Computed values

compound, system, method, remark, result
ScRh3 on AlGaN2(000-1), -, r2SCAN with HSE06 band edges, this method failed its lab check, n-type Schottky barrier height 0.78 eV; p-type Schottky barrier height 3.40 eV
Si in place of Ge at the interface of NiGe(010) on Ge(001), 1.55×10¹⁴ per cm², hybrid DFT (HSE06), an idealized interface; the same calculation in r2SCAN failed its lab check, n-type Schottky barrier height 0.64 eV; hole barrier height 0.11 eV
In (101)/hexagonal MoS2 (0001) interface, -, r2SCAN+rVV10 with HSE06 band edges, this method failed a lab check: a barrier's change between two metals on one substrate, n-type Schottky barrier height 0.39 eV; p-type Schottky barrier height 1.06 eV
B in place of Si at the interface of TiN(001) on Si(001), 1.35×10¹⁴ per cm², hybrid DFT (HSE06), an idealized interface; the same calculation in r2SCAN failed its lab check, n-type Schottky barrier height 0.93 eV; hole barrier height 0.22 eV
monolayer WSSe (S side down) on NiSi2(111), -, r2SCAN+rVV10 with HSE06 band edges, "this method failed a lab check: a barrier's change between two contacts, against spectra", n-type Schottky barrier height 0.482 eV; p-type Schottky barrier height 1.448 eV
Mg3La on Si (110), -, r2SCAN with HSE06 band edges, this method failed its lab check, n-type Schottky barrier height 0.47 eV; p-type Schottky barrier height 0.65 eV
Sc3In on GaN (10-10), -, r2SCAN with HSE06 band edges, this method failed its lab check, n-type Schottky barrier height 0.74 eV; p-type Schottky barrier height 2.41 eV
Ag2F (01-11)/zinc-blende BN (110) interface, -, r2SCAN+rVV10 with HSE06 band edges, this method failed a lab check: a barrier's change between two metals on one substrate, n-type Schottky barrier height 2.68 eV; p-type Schottky barrier height 3.11 eV
CoSi2 (111)/In2Ge2O7 (010) interface, -, r2SCAN+rVV10 with HSE06 band edges, this method failed a lab check: a barrier's change between two metals on one substrate, n-type Schottky barrier height -0.03 eV; p-type Schottky barrier height 3.91 eV
ML MoSSe (S side down)/Cd (0001), -, r2SCAN+rVV10 with HSE06 band edges, "this method failed a lab check: a barrier's change between two contacts, against spectra", n-type Schottky barrier height 0.197 eV; p-type Schottky barrier height 1.751 eV
Sr-terminated orthorhombic perovskite-structured SrHfO3 (010) covered by Re (0001), -, r2SCAN+rVV10 with HSE06 band edges, -, n-type Schottky barrier height 2.32 eV
Ru2Si on GaSb (100), -, r2SCAN with HSE06 band edges, this method failed a lab check: a barrier's change between two contacts on one III–V crystal; this method failed a lab check: a barrier's change between two nitrides or other such compounds on Si or Ge, n-type Schottky barrier height 0.38 eV; p-type Schottky barrier height 0.15 eV